First-principles data

wurtzite Al₀.₇₅Sc₀.₂₅N with 50% Ga on the cation sublattice, σ = 0, Ga₂₄Sc₁₂Al₁₂N₄₈ SQS (one configuration), homogeneous P reversal, wurtzite → h-BN-like → inverted wurtzite
functional: r²SCAN+rVV10
spontaneous polarization (half the charge switched along c): 121.0 μC/cm²
mean travel of the anions relative to the cations: 1.183 Å
effective charge of an anion over its travel: -3.00 e

HF₂⁻-mediated Ge–Si bond scission in the SiGe model cluster GeH₂(OH)-SiH₃ in water, 3 additional explicit water molecules, 1 M etchant, direct pathway without adduct formation
functional: ωB97M-V/C-PCM//B3LYP-D4
remark: this method missed its lab check; ωB97M-V's barriers for Ge and SiGe are far above those from measured etch rates
Gibbs energy barrier at 25 °C (largest rise from the reactants or any minimum reached first): 144.6 kJ/mol
log10 of the Eyring rate per bond in s⁻¹ (25 °C, 1 mol/L of etchant): -12.5